Formula & Space group & System & Theory & Remark & Bulk modulus B [GPa] \\
\hline
Mo3GaC2 & P6_3/mmc, No. 194 & in the Cr3GaC2 lattice & r2SCAN & - & 430 \\
BeCu2I4 & I-42m, No. 121 & - & GFN1-xTB (tight binding) & - & 26 \\
Ni3AuC & Pm-3m, No. 221 & - & r2SCAN & - & 222 \\
Co3AgCu4 & Pmm2, No. 25 & - & SevenNet-l3i5 (machine-learned potential) & - & 163 \\
LaCrH6 & R-3m & - & HSE06 & not the ground state & 60 \\
K2LiSb & Cmcm, No. 63 & - & PBEsol & - & 16 \\
ZrSiSe4 & I4_1/a, No. 88 & - & SevenNet-l3i5 (machine-learned potential) & - & 81 \\
BePbN2 & I-42d & - & PBEsol & - & 144 \\
Ge2C & C222_1, No. 20 & - & r2SCAN & - & 113 \\
Hf2CrIr & P4/mmm, No. 123 & - & PBEsol & - & 184 \\
MoRh2 & I4/mmm, No. 139 & - & r2SCAN & - & 270 \\
LaCuAg3Si2 & Amm2, No. 38 & - & PET-OMat-S (machine-learned potential) & - & 91 \\